Computed values

When CuRhZr4 (No. 97) is calculated with DFT (r2SCAN), the free-carrier plasma energy without interband screening is 2.77 eV, the minimum unscreened plasma energy over polarizations is 2.70 eV, the energy of the lowest-lying plasmon is 15.70 eV, the quasi-static Q_LSPR (−ε1/ε2) at 633 nm is 0.29, the solar absorptance of an opaque sample is 35 % and the daylight transmittance of a 10 nm film is 22 %.